Computed values

[r2SCAN ΔSCF on r2SCAN+rVV10 geometries] bare Al(111), Ru atom (in C5H5Ru; bonded to 5 C, and to 4 Al of the surface) of the adsorbed product of the step RuCp2 → Ru(C5H5)* + C5H5*, coverage 0.91 per nm² (remark: not checked against measurements; the product may have lower forms; less sure for a transition metal in a compound): core-level Ru 3d5/2 binding-energy shift (relative to Ru bonded to 10 C in gaseous RuCp2, after adding the adsorbate-free surface's work function) = -2.30 eV, initial-state part of the Ru 3d5/2 shift (relative to Ru bonded to 10 C in gaseous RuCp2, after adding the adsorbate-free surface's work function) = 0.60 eV, final-state (screening) part of the Ru 3d5/2 shift (relative to Ru bonded to 10 C in gaseous RuCp2, after adding the adsorbate-free surface's work function) = -2.90 eV
[rev-vdW-DF2] the reaction tmm* → CH2C(CH)CH2* + H* on Al/Ru-terminated RuAl(110), tmm: trimethylenemethane (remark: this method missed its lab check): barrier height from the adsorbed reactant to the transition state = 0.51 eV